Simulation summary

tetragonal (P42/nmc) ZrO2 with Sc on 3.12% of the cation sites and Ta on 3.12% of the cation sites (stress-free, one quasi-random Zr30ScTaO64 cell) was studied in DFT-HSE06 (remark: not checked against measurements), where its computed band-gap energy (counting any defect levels) equals 5.61 eV.
Within DFT-PBEsol, the band of the Si-O stretch of OH bonded to Si (mixed with the motion of the slab's own bonds; the higher in wavenumber of 2 such; 2 modes per cell) at the reacting site after the step O-H* + SiMe3(NMe2) → O-SiMe2(NMe2)* + CH4 on amorphous SiO2 with 4.1 OH/nm² (cell area 1.5 nm²) (remark: one small patch, and a learned potential made the glass; the product may have lower forms) is found to have an average interatomic distance in the bonds that stretch of 1.610 Å.
Within r2SCAN+rVV10 on rescaled rev-vdW-DF2 geometries, Br-substituted ZrSi2(021) (Si-terminated, one Si → Br, site depth 5.6 Å) (axes c < a < b) (remark: the same calculation in rev-vdW-DF2 missed its lab check on pure metals) is found to have a substitution energy of Br for Si (Br referenced to gas-phase HBr minus ½ H2, Si to solid Si) of 2.47 eV.
The etch step *ReO3 + *F → ReO3F(g) (the Re is an adatom, and takes F from the terrace) on Re(0001) with 1.0×10¹⁴ cm⁻² F adsorbed on the terrace (1.05 nm² surface cell) was studied in RPBE//r2SCAN+rVV10 (remark: not checked against measurements; the product is barely a minimum), where its backward barrier from the adsorbed product state equals 0.03 eV.
Within r2SCAN + a Boltzmann-Landauer line model, a MnP-type NiSi polycrystalline interconnect with a 1 nm dielectric liner (AR = 2 (depth/width), T = 295 K, fully diffuse walls (p = 0), grain size equal to line width) (remark: not checked against measurements; some of the line model's inputs missed their lab checks; the comparison may favor copper; the grain boundaries' resistance may not be converged; the grain boundaries' resistance may depend on the cell) is found to have a ratio of line resistance to that of Cu with a 2 nm liner, 10 nm trench of 2.86, a ratio of line resistance to that of Cu with a 2 nm liner, 20 nm trench of 3.98 and a ratio of line resistance to that of Cu with a 2 nm liner, 50 nm trench of 4.78.
thermal ALD of NiSi2 on Si-terminated NiSi2(111) from NiCp2, then SiH4 (doses: 10 Pa for 2 s then 100 Pa for 10 s, with 5 s purges) was studied in a mean-field microkinetic model on rev-vdW-DF2 (worse than guessing on published processes) (remark: this model missed its lab check; growth from the precursor alone may be false; the model has no sink for the precursor's carbon, so any that stays limits growth; no growth of NiSi2; that may be false, as this functional puts deposition too far uphill), where its net Ni loading per cycle at T = 100 °C equals 0.00 atoms/nm² and its net Si loading per cycle at T = 100 °C equals 0.00 atoms/nm².
Within HSE06 on r2SCAN+rVV10 geometries, a free-standing (001) film of 6 cation layers cut from polar orthorhombic (Pca21) HfO2 (polar axis c, with 1 × (OH⁻ added on the positive face and H⁺ added on the negative face) per 26 Å² cell) (remark: not checked against measurements; rough, as the bare film leaves this phase) is found to have a reaction energy relative to the bare film per pair of charges added to the surfaces, with uptake of H2O (negative if favorable) of -0.324 eV.
Within LAK + Landauer transport, the bcc tungsten (110) junction with a 11-atomic-plane Ta-terminated rock-salt TaN(111) liner (films in order from the bottom, supercell of 6/5/6 surface cells, strained ≤ 1.3% to match, close-packed rows of each film at 19° then 19° to those of the film below) (remark: the same calculation in r2SCAN missed its lab check on sharp joins of pure metals; an idealized interface) is found to have a RA product of 3.84 fΩ m², a mean electron reflectance of 73.5 % and an area-normalized Landauer conductance of 0.1912 ×10¹⁵ S/m².
Within rev-vdW-DF2, CHCCHCCHCHO adsorbed on the Ru (0001) facet (remark: this method missed its lab check) is found to have a ΔE_ads (negative for stable adsorption) of -6.42 eV and an energy of formation from CH4(g), H2O(g) and H2(g) of 5.22 eV.
Within DFT-HSE06, substitutional cobalt on the zirconium site in m-zirconium dioxide (remark: a further charge may be stable; this method missed its lab check) is found to have a lowest stable charge state of -2 e.
polar o-ZrO2 with 6.25% of the cations replaced by Ga and 1.56% of the O sites left vacant as compensation (zero stress, single Zr30Ga2O63 SQS, single domain, axis 1 ∥ long axis, axis 3 ∥ P (fluorite reference)) was studied in DFT (LDA) (remark: not checked against measurements), where its C44 equals 68 GPa, its C55 equals 63 GPa and its C66 equals 103 GPa.
Within RPBE + dilute-defect thermodynamics, ditantalum silicide in I4/mcm, #140 (Ta-rich by 0.2 at.%) (remark: the same calculation in r2SCAN missed its lab check on diffusion in compounds; a lower path may exist) is found to have an effective activation energy for diffusion along c via the Si antisite-vacancy pair at 300 °C (formation + migration) of 11.25 eV.